| crystal | symmetry | case | theory | remark | result |
|---|---|---|---|---|---|
| PbAtI | Cm | - | r2SCAN+rVV10 | - | mass density 6.920 g/cm3; mean nearest-neighbor separation 3.263 Å; a-axis lattice constant 29.79 Å; cell length b 4.587 Å; unit-cell parameter c 7.931 Å; ∠(a, c) of the conventional cell 105.4 deg |
| Pd3Ge | Pm-3m | - | HSE06 | - | lowest optical phonon frequency at Γ (imaginary shown as negative) 34.74 cm⁻¹ |
| CoGe2Al6 | #189 | - | LDA | - | average volume per atom 15.5 Å3/atom |
| AuAlS2 | #166 | - | AK13 | - | orientationally averaged effective hole mass (harmonic average) 0.754 mₑ |
| A15 V3Sn | Pm-3n | -0.5% biaxial strain in the (001) plane | CHGNet 0.3.0 (machine-learned potential) | - | lowest optical phonon frequency at Γ (imaginary shown as negative) 82.40 cm⁻¹ |
| Al5N2P2Sb | R3m | - | PBEsol | - | average volume per atom 17.1 Å3/atom |
| ZnAt2 | #137 | - | r2SCAN+D3(BJ) | doubtful | orientationally averaged effective hole mass (harmonic average) 0.473 mₑ |
| TaMnIrNi | Pmmm | - | PBEsol | - | bulk modulus B 235 GPa |
| aluminum orthovanadate | #13 | at 3 gigapascals | optPBE-vdW | - | average volume per atom 9.3 Å3/atom |
| Hf3S2Se2Te2 | #156 | -1.5% biaxial strain parallel to (0001) | TM | - | average DOS within approximately ±0.2 eV of the Fermi level 0.228 states/eV per atom |
| Ba2LaNbO6 | C2/m | -2% uniaxial strain along [100] | r2SCAN | - | total energy per atom referenced to zero strain 3.257 meV per atom; uniaxial stress σ (positive in tension) -3.264 GPa |
| ordered Sn0.1Si0.9 | #160 | in the GeSi9 lattice | r2SCAN | - | average DOS within approximately ±0.2 eV of the Fermi level 0.063 states/eV per atom |